{"formula": "CdHg3Se2Te2", "sg": "Pm, No. 6", "case": "-2.4% biaxial strain in the (001) plane", "xc": "MACE-MPA-0 (machine-learned potential)", "average volume per atom [Å³/atom]": 32.8}